Simulation summary

According to DFT (PBEsol), SnZnCu$_{2}$S$_{4}$ [I-4] has a lattice parameter a of 5.382 Å and a c of 10.77 Å. When it is measured, a = 5.455, c = 10.85 Å.